When Bi4Te3Se3 (Cm) is calculated with r2SCAN and r2SCAN+rVV10, the electronic permittivity is 19.0, the ionic permittivity is 41.9, the refractive index is 4.36, the birefringence is 0.928, the reflectance below the gap is 0.393 and the electronic polarisability is 65.7 Å³ per formula unit.

We ran r2SCAN+SOC on hole carriers in GaAlP2 (P-4m2) and found that its Seebeck coefficient at 900 K (doping 1e+18 per cm³) is 711 μV/K, its Seebeck coefficient at 900 K (doping 1e+19 per cm³) is 513 μV/K, its Seebeck coefficient at 900 K (doping 1e+20 per cm³) is 317 μV/K and its Seebeck coefficient at 900 K (doping 1e+21 per cm³) is 137 μV/K.

We ran r2SCAN+rVV10 on Ba4P2S (Fd-3m) (T/K = 300) and found that its frequency below which heat is carried in 100 nm grains (50%) is 44 cm-1 and its frequency below which heat is carried in 100 nm grains (90%) is 97 cm-1.

When Bi2TeS2 (R3m) (T/K = 300) is calculated with r2SCAN+rVV10, the frequency below which heat is carried in 100 nm grains (50%) is 35 cm-1 and the frequency below which heat is carried in 100 nm grains (90%) is 104 cm-1.

When Mg2InCr3S8 (R-3m) (at 300 K) is calculated with r2SCAN, the cubic forces at classical thermal displacements percent of harmonic is 17, the four phonon percent of heat carrying phonons scattering is 5 and the tunnelling percent of conductivity is 2.

We ran r2SCAN on Zr4Zn2O (C2/m) and found that its plasma energy is 3.6 eV, its root mean square Fermi speed is 0.32 ×10⁶ m/s, its states of both spins at Fermi level is 0.88 per eV per atom, its electron phonon coupling lambda is 0.81, its transport electron phonon coupling is 0.98 and its phonon energy below which half of the transport coupling lies is 15 meV.

When holes in rock-salt SnTe (Fm-3m) is calculated with HSE06+SOC, the highest power factor over relaxation time (with a coefficient of at least 100 microvolt per K, 300 K) is 3.5 ×10¹⁰ W/(m K² s).

We ran HSE06+SOC on electrons in Ca2TiSiO6 (Fm-3m) and found that its Seebeck coefficient at 900 K (doping 1e+18 per cm³) is -806 μV/K, its Seebeck coefficient at 900 K (doping 1e+19 per cm³) is -608 μV/K, its Seebeck coefficient at 900 K (doping 1e+20 per cm³) is -410 μV/K and its Seebeck coefficient at 900 K (doping 1e+21 per cm³) is -220 μV/K.

When C6H4LiNO3 (C2/c) is calculated with r2SCAN+rVV10, the mean on site force constant (Li) is 78 N/m, the mean on site force constant (C) is 814 N/m, the mean on site force constant (O) is 386 N/m, the mean on site force constant (N) is 820 N/m and the mean on site force constant (H) is 231 N/m.

We ran r2SCAN+rVV10 and r2SCAN on γ-gallium(II) selenide (R3m) and found that its elastic constant (C11) is 105 GPa, its elastic constant (C12) is 27.3 GPa, its elastic constant (C13) is 10.4 GPa, its elastic constant (C33) is 32.2 GPa, its elastic constant (C44) is 9.6 GPa and its elastic constant (C14) is 2.7 GPa.

When ScNiSn (P-62m) is calculated with r2SCAN, the percent change of axes for 1 percent of volume (a) is 0.28 and the percent change of axes for 1 percent of volume (c) is 0.44.

We ran r2SCAN+SOC on K2Se3 (Cmc21) (remark: The undoped crystal's own electrons and holes change the coefficient by 10 μV/K or more up to 10¹⁹ per cm³ at 900 K, and the second set's often at heavier doping and lower temperature too. Those values, of which some even have their sign reversed, hang on the gap, and on giving electrons and holes the same relaxation time. r2SCAN usually makes a gap too narrow. HSE06 gives these bands a gap of 1.49 eV) and found that its undoped Seebeck coefficient (600 K) is -593 μV/K and its undoped Seebeck coefficient (900 K) is -456 μV/K.

When electrons in GeSi7 (P-43m) is calculated with r2SCAN+SOC (remark: The undoped crystal's own electrons and holes change the coefficient by 10 μV/K or more up to 10¹⁸ per cm³ at 600 K and up to 10¹⁹ at 900 K, and the second set's often at heavier doping and lower temperature too. Those values, of which some even have their sign reversed, hang on the gap, and on giving electrons and holes the same relaxation time. r2SCAN usually makes a gap too narrow. HSE06 gives these bands a gap of 0.94 eV), the highest power factor over relaxation time (300 K) is 10 ×10¹⁰ W/(m K² s), the highest power factor over relaxation time (600 K) is 38 ×10¹⁰ W/(m K² s) and the highest power factor over relaxation time (900 K) is 78 ×10¹⁰ W/(m K² s).

We ran r2SCAN on Ho2O2Se (P-3m1) (T/K = 300) and found that its lattice thermal conductivity is 16 W/(m K), its isotopically pure lattice thermal conductivity is 16 W/(m K), its lattice thermal conductivity in 100 nm grains is 9.7 W/(m K), its lattice thermal diffusivity is 7.4 mm²/s, its isochoric heat capacity is 2.12 MJ/(m³ K) and its heat capacity weighted anharmonic linewidth percent of frequency is 1.0.

When α-mercury(II) iodide is calculated with r2SCAN+rVV10, the energy above hull is 0.0 meV/atom, the cohesive energy is 1.54 eV/atom, the density is 6.25 g/cm³ and the formation energy with spin-orbit coupling is -0.329 eV/atom. Experiment gives HgI2 (P42/nmc) a cohesive energy of 1.31 eV per atom (heats of formation), a density of 6.36 g/cm³ (α, tetragonal, red, 293 K) and a formation enthalpy of -105.4 kJ/mol (red α, tetragonal).

When SnGe2Se3 (P3m1) is calculated with r2SCAN+rVV10 and r2SCAN (remark: signs depend on the cell's orientation), the piezoelectric strain coefficient (d15) is -203 pC/N, the piezoelectric strain coefficient (d22) is -75.2 pC/N, the piezoelectric strain coefficient (d31) is 25.5 pC/N and the piezoelectric strain coefficient (d33) is -123 pC/N.

When chromium(II) hydrazinium sulfate (P-1) is calculated with r2SCAN+rVV10 (remark: without LO-TO splitting), the highest zone-center phonon is 3421 cm-1.

We ran r2SCAN on Nd3WO6(BO3) (P63) and found that its mean on site force constant (Nd) is 214 N/m, its mean on site force constant (W) is 668 N/m, its mean on site force constant (B) is 633 N/m and its mean on site force constant (O) is 248 N/m.

When ZnInGaTe4 (I-4) (T/K = 300) is calculated with r2SCAN+rVV10, the frequency below which heat is carried (50%) is 29 cm-1 and the frequency below which heat is carried (90%) is 58 cm-1.

We ran r2SCAN+U on In2MoSbO8 (Cmmm) and found that its isochoric specific heat at 298 K is 0.390 J/(g K).

We ran r2SCAN+rVV10 on defect chalcopyrite CdAl2Te4 (I-4) (remark: without LO-TO splitting) and found that its highest zone-center phonon is 331 cm-1.

We ran HSE06 on ZrPtGe (F-43m) and found that its electronic permittivity is 14.9, its refractive index is 3.86, its birefringence is 0.000, its reflectance below the gap is 0.347 and its electronic polarisability is 11.5 Å³ per formula unit.

When negative charge carriers (e⁻) in InSnTe (R-3m) is calculated with r2SCAN+SOC (remark: The undoped crystal's own electrons and holes change the coefficient by 10 μV/K or more up to 10¹⁸ per cm³ at 300 K, up to 10¹⁸ at 600 K and up to 10¹⁹ at 900 K, and the second set's often at heavier doping and lower temperature too. Those values hang on the gap, and on giving electrons and holes the same relaxation time. r2SCAN usually makes a gap too narrow. HSE06 gives these bands a gap of 0.20 eV), the highest power factor over relaxation time (with a coefficient of at least 100 microvolt per K, 300 K) is 0.49 ×10¹⁰ W/(m K² s).

When AgCrTe2 (R3m) (T/K = 300) is calculated with r2SCAN+rVV10, the lattice thermal conductivity (a) is 1.5 W/(m K), the lattice thermal conductivity (b) is 1.5 W/(m K) and the lattice thermal conductivity (c) is 1.0 W/(m K).

When vanadium(III) oxybromide (Pmmn) is calculated with r2SCAN+U+rVV10, the mean on site force constant (V) is 255 N/m, the mean on site force constant (O) is 206 N/m and the mean on site force constant (Br) is 89 N/m.

When BaRh2Sn2 (I4/mmm) is calculated with PBEsol+SOC, the plasma energy (a) is 3.0 eV and the plasma energy (c) is 4.2 eV.

We ran r2SCAN on BaSnSi3O9 (P-6c2) and found that its highest phonon frequency is 1124 cm-1, its mean phonon frequency is 477 cm-1, its Debye temperature of the mean phonon frequency is 915 K, its widest phonon gap is 138 cm-1, its zero point energy is 88.7 meV/atom and its isochoric specific heat at 298 K is 0.474 J/(g K).

We ran r2SCAN on La2Cu2O5 (C2/m) (T/K = 300) and found that its lattice thermal conductivity is 5.2 W/(m K), its isotopically pure lattice thermal conductivity is 5.2 W/(m K), its lattice thermal conductivity in 100 nm grains is 3.5 W/(m K), its lattice thermal diffusivity is 2.1 mm²/s, its isochoric heat capacity is 2.49 MJ/(m³ K) and its heat capacity weighted anharmonic linewidth percent of frequency is 2.8.

We ran r2SCAN+rVV10 on BaGa2As2 (P21/c) (at 600 K) and found that its median free path (heat carriers) is 17 nm, its median speed (heat carriers) is 2.1 km/s and its median lifetime (heat carriers) is 7.7 ps.

We ran r2SCAN on chalcopyrite magnesium silicon phosphide (I-42d) and found that its vibrational free energy (50 K) is 55 meV/atom, its vibrational free energy (100 K) is 53 meV/atom, its vibrational free energy (200 K) is 43 meV/atom, its vibrational free energy (298 K) is 25 meV/atom, its vibrational free energy (600 K) is -70 meV/atom and its vibrational free energy (1000 K) is -253 meV/atom.

When KAsO2 (Pbcm) is calculated with r2SCAN, the highest mode slope is 6.0 cm-1/GPa, the highest mode Gruneisen parameter is 0.15, the least Gruneisen parameter of modes from 50 cm-1 is 0.1 and the bulk modulus is 21 GPa.

When β-gallia (C2/m) is calculated with r2SCAN, the isochoric specific heat at 298 K is 0.486 J/(g K).